First-principles data

low-density amorphous InGaZnO₄ (4.75 g/cm³), O atom (of a hydroxyl; neighbours Ga at 1.94 Å (which has 4 O), Zn at 2.19 Å (4 O), Zn at 2.21 Å (4 O); H at 0.989 Å; 0.99 Å from the defect) at interstitial H (charge +1; as a hydroxyl; nearest metals Ga at 2.4 Å, Ga at 2.6 Å, Zn at 2.7 Å, Zn at 2.9 Å and In at 3.2 Å), 1 eV line broadening, absolute energy scale set by the measured peak of ZnO by r²SCAN with half a core hole (remark: not checked against measurements; a learned potential made the glass) -> absolute height of the 1st of 3 peaks in the oxygen K-edge absorption spectrum 0.94 Mb, oxygen K-edge photoabsorption cross section at peak 2 of 3 1.08 Mb, maximum cross-section of the 3rd of 3 peaks in the O K-edge absorption spectrum 1.39 Mb
low quartz (SiO₂), Zr-for-Si substitution complexed with a vacant O site, total magnetic moment 0 μB for q = +2 and 1 μB for q = +1, metastable configuration at q = +2 by HSE06 (remark: one charge is never the lowest (negative U)) -> (+1/+2) thermodynamic transition level above the valence band edge 3.28 eV, (+1/+2) thermodynamic transition level below the conduction band edge 4.54 eV
TiB₂ [P6/mmm], Mg diffusion via vacancies, substitutional on the Ti site, paired with V_Ti by r2SCAN -> Bader charge of Mg in the lowest-energy configuration 1.68 e, magnetic moment of Mg in the lowest-energy state 0 μB, relaxation volume in the lowest-energy state 0.3 Å³, closest Mg-B contact in the lowest-energy structure 2.37 Å, closest Mg-Ti contact in the lowest-energy structure 3.02 Å
alpha-Al₂O₃, Se-for-O substitution, charge +1, spin 1/2, about C2 symmetry, nucleus: O with 4 Al at 1.87 to 2.01 Å, 2.68 Å from the atom with the most spin, mean of 2 alike by r²SCAN on HSE06 geometries (remark: this charge is never the stable one) -> eQV_zz/h at the ¹⁷O nucleus 2.64 MHz, atomic spin population (Voronoi partitioning) 0.049 electrons
oxygen vacancy with incorporated sulfur near the interface between amorphous Al₂O₃ and the amorphous InGaZn₄O₇ beneath it, at a depth of 0.1 Å in amorphous Al₂O₃ from interface 1 by HISS (remark: one site in one model; a nearby site is lower; a lower state of another sort isn't counted; a lower structure may be missing; the defect moves or rebonds away from this site; its depth differs with its charge; not checked against measurements) -> detachment energy of sulfur as a free atom when the Fermi level lies at the valence band edge of amorphous InGaZn₄O₇ 8.10 eV
monoclinic HfO2 [P21/c], W on Hf's site next to interstitial H, net spin 1 μB at charge +2 and 2 μB at charge +1, in a metastable form at charge +1 by r2SCAN (remark: the spin is unsure; the pair isn't bound at some charges) -> configuration coordinate displacement ΔQ for the +2/+1 transition 1.68 amu^½ Å, maximum atomic displacement between charge states +2 and +1 0.11 Å
O-vacancy defect near the Hf₀.₅Zr₀.₅O₂(100) (orthorhombic)/Al₂O₃ (amorphous) interface, d = 0.1 Å from interface 2 into a-Al₂O₃, first shell 2 Al / 1 Hf / 1 Zr by HSE06 (remark: one site in one model) -> total spin magnetic moment (q = 0) 0.00 μB, d_min(Al-Hf) across the vacancy, q = 0 2.94 Å
3C-SiC (F-43m) containing 3.0×10²¹ cm⁻³ of substitutional S_Si (6.25% of the Si sublattice), ordered doping, neutral 3m-symmetry centers, lattice parameters constrained to undoped r2SCAN values, excluding spin-orbit coupling by HSE06 on r²SCAN geometries (remark: not checked against measurements; another form is close in energy, and other methods may prefer it; one dopant per cell can't show mixed charge states) -> number of free carriers each dopant contributes to the host bands 0.00
rhombohedral LaAlO3 [R-3c], Sc on Al's site, in its lowest form at each charge by HSEsol (remark: rough, as the host's stress is far from linear; not checked against measurements) -> pressure coefficient of the (+1/0) transition level relative to the valence band maximum -4 meV/GPa, d(EC − ET)/dp, +1/0 level -7 meV/GPa
initially clean Cu(111) with 6.1 N atoms added per nm², recoil ejection of N from the surface, N atom 0.16 Å below the topmost atom, with 4 N-Cu bonds to the surface, 6.124 eV recoil along the outward surface normal, 0.66 nm² cell, 0 K, single trajectory by r²SCAN molecular dynamics -> net potential-energy increase ΔEp after 5.98 fs 0.75 eV, net potential-energy increase ΔEp after 12.76 fs 2.53 eV, net potential-energy increase ΔEp after 19.92 fs 3.92 eV, net potential-energy increase ΔEp after 31.91 fs 4.76 eV, net potential-energy increase ΔEp after 47.44 fs 5.07 eV, net potential-energy increase ΔEp after 64.29 fs 5.27 eV
diffusion of the interstitial C along the coincidence interface of Si-terminated CoSi2(111) with β-Si3N4(0001), 4:1 coincidence cell, rotation angle 0°, Si₃N₄ strained by -1.2% and -1.2% by r2SCAN (remark: this method missed its lab check; an idealized interface; depends on the coverage, as the cell is narrow) -> migration barrier along [1̄01] 1.62 eV, migration barrier along [12̄1] 1.62 eV
a regular Si-O bond near the interface of Si4O5N2 on Si(001), 1.4 Å into the amorphous Si4O5N2 from interface 1, total charge 0, reaction: among the atoms of Si-O + H2, a step that breaks H-H and forms Si-H and O-H by HSE06 (remark: one path at one site in one model; a more direct path may be much lower; the products have a lower arrangement; not checked against measurements) -> reverse barrier 1.20 eV
2H-MoTe₂ [P6₃/mmc], Br-for-Te substitution by HSE06 (remark: this method missed its lab check) -> (0/+1) thermodynamic transition level above the valence band edge 0.77 eV, donor ionization energy (0/+1) 0.44 eV, acceptor ionization energy (-1/0) 1.08 eV, (-1/0) thermodynamic transition level below the conduction band edge 0.12 eV
monoclinic ZrO2 [P21/c], F on O's site next to N on O's site, charge -1, spin 1/2, on the O site with 4 Zr at a mean 2.21 Å and the O site with 3 Zr at a mean 2.09 Å, about C1 symmetry, nucleus: O with 4 Zr at 2.14 to 2.30 Å, 2.14 Å from the atom with the most spin by DD-PBE0 on HSE06 geometries -> a_iso(¹⁷O) 0.45 MHz, electron–nuclear dipolar coupling constant T for ¹⁷O (A∥ = A_iso + 2T) -6.36 MHz, eQV_zz/h at the ¹⁷O nucleus 0.31 MHz, atomic spin population (Voronoi partitioning) 0.075 electrons
an O vacancy near the interface of amorphous ZrO2 on amorphous SiO2, 1.3 Å into the amorphous ZrO2 from interface 2, at a site bonded to 3 Zr by HISS (remark: one site in one model; the glass itself may hold the carrier; the defect moves or rebonds away from this site; a nearby site is lower; a lower state of another sort isn't counted; a lower structure may be missing; the same calculation in HSE06 missed its lab check) -> +2/0 CTL referenced to the VBM of amorphous ZrO₂ 5.26 eV
amorphous Ga2O3, Ga atom (with a share of the trapped electrons; neighbours O at 1.85, 1.90 and 1.93 Å; nearest metal Ga at 2.47 Å; 3.62 Å from the defect) at interstitial H (charge -1; as a hydroxyl; nearest metals Ga at 2.4 Å, Ga at 2.4 Å, Ga at 2.6 Å, Ga at 2.6 Å and Ga at 2.6 Å) by LAK on r²SCAN geometries (remark: such values missed their lab check; a learned potential made the glass; metals trap two of the electrons; includes a lasting rearrangement of the glass) -> ⁷¹Ga quadrupolar coupling constant C_Q -22.4 MHz, asymmetry parameter η of the electric field gradient tensor 0.71